Formula  Space group  System  Functional  Formation energy [eV per atom]  measured
orthorhombic RuSi  Pnma, No. 62  -  PBEsol  -0.61  RuSi (phase not stated): formation enthalpy -67 kJ/mol (298 K)
monoclinic Pb2AcIClF5  C2, No. 5  -  r2SCAN+rVV10  -2.94  -
hexagonal LiTi2O2N  P6_3/mmc, No. 194  -  r2SCAN  -2.55  -
hexagonal Pt2Pb2Te  P6_3mc, No. 186  -  r2SCAN  -0.24  -
monoclinic FeAsO3  P2_1/c, No. 14  -  r2SCAN+U  -1.42  -
rhombohedral V3Pd2C2  R-3m, No. 166  -  r2SCAN  -0.48  -
monoclinic Ca2AlV2O9  P2_1/m, No. 11  -  r2SCAN+U  -2.82  -
cubic HfTa3  Fm-3m, No. 225  -  r2SCAN+rVV10  0.11  -
hexagonal Ta4CN3  P6_3/mmc, No. 194  -  PBEsol  -1.15  -
monoclinic Mg3HfTi5O3N6  C2/m, No. 12  -  r2SCAN  -2.25  -
Ti2Ta2Nb3B4C4  Immm  -  r2SCAN  -0.85  -
triclinic LiAl2SiB3O10  P-1, No. 2  spin-paired calculation  r2SCAN  -2.78  -
monoclinic NbAsO4  P2_1/c, No. 14  -  r2SCAN+D3  -2.22  -
CaBiNiTaO6  Pc  -  HSE06  -2.27  -
orthorhombic SiP2  Pnma, No. 62  -  r2SCAN  -0.16  -
RbY2AsTe2  P-3m1  -  r2SCAN+rVV10  -1.68  -
tetragonal Cs2LiScAs2  P-4m2, No. 115  -  r2SCAN+rVV10  -0.98  -
orthorhombic HgTa2S4  Pmm2, No. 25  -  r2SCAN+rVV10  -0.98  -
La16CuIr7O48  P-1  -  r2SCANh  -2.41  -
orthorhombic CdSe2  Pnnm, No. 58  -  r2SCAN+rVV10  -0.42  -
ZnAl2O4 spinel  -  -  r2SCAN  -2.90  formation enthalpy -493.6 kcal/mol (gahnite, 298 K)
hexagonal Ti3Si2  P6_322, No. 182  -  r2SCAN  -0.76  -
tetragonal Na5Ca4V4O17  I-4, No. 82  -  r2SCAN+U  -2.67  -
orthorhombic BaCu2O4  Fmmm, No. 69  -  r2SCAN+U  -1.42  -
Ba5Hf4NbN10  P4/n  -  r2SCAN  -1.49  -
Hf4Cu3Bi  I4/mmm  -  r2SCAN  -0.16  -
orthorhombic MgTiPt2  Pmmn, No. 59  -  r2SCAN  -0.94  -
orthorhombic ErZrNi  Pnma, No. 62  -  BEEF-vdW  -0.33  -
monoclinic KBa3ZnTa3N8  P2_1/c, No. 14  -  r2SCAN  -1.16  -
LuAcSe3  Pnma  -  r2SCAN+rVV10  -2.27  -
orthorhombic ZnInAl4As5Te  Pmc2_1, No. 26  -  r2SCAN  -0.55  -
monoclinic K2Ba2(O2)3  C2/m, No. 12  -  HSEsol  -1.62  -